First-principles data

amorphous oxide with a metal composition of In:Ga:Zn = 2:1:1, Ga atom (neighbours O at 1.81, 1.85, 1.87 and 1.91 Å; nearest metal In at 3.02 Å), quenched structure 8, no defects | LAK ΔSCF on r²SCAN geometries (remark: not checked against measurements; a learned potential made the glass) | Ga 2p binding energy relative to the average for gallium in the defect-free film 0.13 eV
amorphous gallium-zinc oxide (2:1 Ga:Zn), Ga atom (neighbours O at 1.87, 1.92, 1.96 and 2.08 Å; H at 1.61 Å; nearest metal Zn at 2.86 Å; 1.61 Å from the defect) at an O vacancy with one H 2.5 Å away (charge -1; as H on metal; the missing O was bonded to 2 Ga and 2 Zn; the metals nearest to the vacant site are Zn at 1.6 Å, Ga at 2.1 Å, Ga at 2.2 Å, Zn at 2.4 Å and Ga at 3.6 Å) | LAK ΔSCF on r²SCAN geometries (remark: not checked against measurements; a learned potential made the glass; metals trap two of the electrons; without the cell's charged background, about 0.2 eV higher per unit of positive charge) | Ga 2p binding energy relative to the average for gallium in the defect-free film -0.69 eV